RbF (rubidium fluoride) [F4̄3m, cubic]
functional: PBE
density: 2.793 g/cm³
mean distance to the nearest neighbour: 2.722 Å
lattice constant a: 6.286 Å
shortest distance from Rb to another atom: 2.722 Å
expt.: RbF (halite type, Fm-3m): density 3.86 g/cm³

AgB₂H₈Na [P3m1, trigonal]
functional: PBEsol
density: 1.995 g/cm³
mean distance to the nearest neighbour: 1.373 Å
lattice constant a: 4.357 Å
lattice constant c: 8.130 Å
mean distance from the Na site to its 7 nearest neighbours: 2.227 Å

Ga₂Gd₃La₃O₁₀ [Fmm2, orthorhombic]
functional: PBEsol
density: 7.527 g/cm³
mean distance to the nearest neighbour: 2.155 Å
lattice constant a: 9.124 Å
lattice constant b: 11.34 Å
lattice constant c: 10.13 Å
mean distance from the Gd site to its 8 nearest neighbours: 2.452 Å

Co₆MgSi₆ [P6/mmm, hexagonal]
functional: PBEsol
density: 6.032 g/cm³
mean distance to the nearest neighbour: 2.338 Å
lattice constant a: 4.846 Å
lattice constant c: 7.398 Å
mean distance from the Si site to its first shell of neighbours: 2.390 Å